First-principles data

bare Ru(0001) slab, reaction [C5H14NSi]* + RuCpEt(CO)2 → Et* + [C5H14NSi]Ru(C5H5)(CO)2* (RuCpEt(CO)2 = dicarbonyl(cyclopentadienyl)(ethyl)ruthenium) at a full inhibitor layer of (dimethylamino)trimethylsilane (bound by SiMe3(NMe2) → SiC5H14N* + ½ H2; 1.9 per nm²), lateral cell area: 1.57 nm²; optB88-vdW//r2SCAN+rVV10 (remark: not checked against measurements; from a constrained structure, not a true saddle); transition-state level, with the zero of energy at the separated reactants 2.51 eV; ΔE‡ (from the adsorbed state) 3.17 eV